When Cu1 Ge2 Sc2 [P4/mbm] is calculated with r2SCAN meta-GGA, the Ge–Ge nearest-neighbor distance is 2.50 angstrom, the shortest Cu–Ge distance is 2.55 angstrom and the shortest Sc–Ge distance is 2.71 angstrom.

When Au1 In1 Sm1 [P$\bar{6}$2m] is calculated with r2SCAN meta-GGA, the shortest Au–In distance is 2.84 angstrom and the shortest Sm–Au distance is 3.11 angstrom.

We ran r2SCAN meta-GGA on Mo3 Pd1 V4 [P4/mmm] and found that its shortest V–Mo distance is 2.62 angstrom and its shortest V–Pd distance is 2.67 angstrom.

We ran r2SCAN meta-GGA on Ga1 Sr1 Zn3 [I4mm] and found that its shortest Zn–Ga distance is 2.57 angstrom and its shortest Sr–Zn distance is 3.33 angstrom.

When Ga1 In2 Mg6 [P$\bar{6}$2m] is calculated with r2SCAN meta-GGA, the shortest Mg–Ga distance is 2.77 angstrom and the shortest Mg–In distance is 2.96 angstrom.

We ran r2SCAN meta-GGA on La3Co4Ge4 [C2/m] and found that its shortest Co–Ge distance is 2.36 angstrom and its shortest La–Co distance is 3.07 angstrom.

We ran r2SCAN meta-GGA on Ag1 Au1 Si2 Y1 [I$\bar{4}$m2] and found that its Si–Si nearest-neighbor distance is 2.28 angstrom, its shortest Ag–Si distance is 2.56 angstrom, its shortest Au–Si distance is 2.56 angstrom and its shortest Y–Si distance is 3.17 angstrom.

When Al1 Ga12 Mg3 [P4/mmm] is calculated with r2SCAN meta-GGA, the shortest Ga–Al distance is 2.88 angstrom, the Ga–Ga nearest-neighbor distance is 2.88 angstrom and the shortest Mg–Ga distance is 2.92 angstrom.

We ran r2SCAN meta-GGA on Mn2 Ni1 P1 [I$\bar{4}$] and found that its shortest Ni–P distance is 2.27 angstrom and its shortest Mn–P distance is 2.38 angstrom.

We ran r2SCAN meta-GGA on B12 Ca1 Sn1 [Fm$\bar{3}$m] and found that its B–B nearest-neighbor distance is 1.69 angstrom, its shortest Ca–B distance is 3.06 angstrom and its shortest Sn–B distance is 3.06 angstrom.

We ran r2SCAN meta-GGA on Ir1 K1 S2 [R$\bar{3}$m] and found that its shortest Ir–S distance is 2.41 angstrom and its shortest K–S distance is 3.10 angstrom.

We ran r2SCAN+U on Np1 O5 S1 [C2/c] and found that its shortest S–O distance is 1.47 angstrom and its shortest Np–O distance is 2.08 angstrom.

We ran r2SCAN+rVV10 on NaBiSe2 [R-3m] and found that its shortest Bi–Se distance is 2.95 angstrom and its shortest Na–Se distance is 3.01 angstrom.

We ran r2SCAN+U on In1 Mn2 O5 [Cmcm] and found that its shortest Mn–O distance is 1.86 angstrom and its shortest In–O distance is 2.08 angstrom.

When Ba1 Br6 Na4 [Cmcm] is calculated with r2SCAN+rVV10, the shortest Na–Br distance is 2.86 angstrom and the shortest Ba–Br distance is 3.19 angstrom.

We ran r2SCAN meta-GGA on Ni2In-type Cu$_{2}$In and found that its shortest Cu–In distance is 2.54 angstrom and its Cu–Cu nearest-neighbor distance is 2.66 angstrom.

We ran r2SCAN+rVV10 on In1 Se6 Sn5 [C2/m] and found that its shortest In–Se distance is 2.97 angstrom and its shortest Sn–Se distance is 2.97 angstrom.

We ran r2SCAN meta-GGA on As2 In1 O8 Tl3 [C2/m] and found that its shortest As–O distance is 1.67 angstrom, its shortest In–O distance is 2.17 angstrom and its shortest Tl–O distance is 2.74 angstrom.

We ran r2SCAN meta-GGA on Nd2 Zn17 [R$\bar{3}$m] and found that its Zn–Zn nearest-neighbor distance is 2.55 angstrom and its shortest Nd–Zn distance is 3.11 angstrom.

When ordered Zr$_{0.5}$Ti$_{0.5}$Sb [P2$_{1}$] is calculated with r2SCAN meta-GGA, the shortest Ti–Sb distance is 2.83 angstrom and the shortest Zr–Sb distance is 2.90 angstrom.

We ran r2SCAN meta-GGA on Fe3 Si2 V1 [P$\bar{3}$m1] and found that its shortest Fe–Si distance is 2.34 angstrom and its shortest V–Fe distance is 2.41 angstrom.

When Fe2 Mg1 Pd8 [C2/m] is calculated with r2SCAN meta-GGA, the shortest Fe–Pd distance is 2.59 angstrom and the shortest Mg–Pd distance is 2.67 angstrom.

When C1 N3 Ti6 [P2$_{1}$/m] is calculated with r2SCAN meta-GGA, the shortest Ti–N distance is 2.02 angstrom and the shortest Ti–C distance is 2.16 angstrom.

When Sr2PtZn3Sn4 [P-4m2] is calculated with r2SCAN meta-GGA, the shortest Zn–Sn distance is 2.63 angstrom, the shortest Pt–Sn distance is 2.70 angstrom and the shortest Sr–Pt distance is 3.51 angstrom.

When ullmannite-type IrSbSe [P2$_{1}$3] is calculated with r2SCAN meta-GGA, the shortest Ir–Se distance is 2.57 angstrom and the shortest Ir–Sb distance is 2.61 angstrom.

When N1 V2 Zn1 [P6$_{3}$/mmc] is calculated with r2SCAN meta-GGA, the shortest V–N distance is 1.99 angstrom and the shortest V–Zn distance is 2.72 angstrom.

We ran r2SCAN+rVV10 on Na2LiPuCl6 [R3] and found that its shortest Li–Cl distance is 2.55 angstrom, its shortest Pu–Cl distance is 2.70 angstrom and its shortest Na–Cl distance is 2.71 angstrom.

We ran r2SCAN+rVV10 on I1 Se1 V1 [I$\bar{4}$m2] and found that its shortest V–Se distance is 2.41 angstrom and its shortest V–I distance is 2.85 angstrom.

We ran r2SCAN meta-GGA on Ag1 Hf1 Zn14 [Amm2] and found that its Zn–Zn nearest-neighbor distance is 2.58 angstrom, its shortest Ag–Zn distance is 2.68 angstrom and its shortest Hf–Zn distance is 2.75 angstrom.

We ran r2SCAN+rVV10 on AuSn2Sb [R3m] and found that its shortest Au–Sn distance is 2.68 angstrom and its shortest Sn–Sb distance is 2.84 angstrom.

We ran r2SCAN+rVV10 on C$_{7}$H$_{7}$BrN$_{2}$O [P2$_{1}$] and found that its shortest H–N distance is 1.01 angstrom, its shortest C–H distance is 1.08 angstrom, its shortest C–O distance is 1.25 angstrom, its C–C nearest-neighbor distance is 1.39 angstrom and its shortest C–Br distance is 1.90 angstrom.

We ran r2SCAN+rVV10 on Cd1 Cl3 Cs2 F1 [Immm] and found that its shortest Cd–F distance is 2.26 angstrom, its shortest Cd–Cl distance is 2.62 angstrom and its shortest Cs–Cl distance is 3.36 angstrom.